Calculated properties

Formula	Space group	System	Functional	Minimum N-N bond distance at the defect site [Å]	2nd shortest N-N bond at the defect site [Å]
wurtzite AlN	P6$_{3}$mc	nitrogen interstitial neighboring a nitrogen interstitial, charge -2, Cs symmetry	RPBE at r2SCAN's lattice	1.529	1.547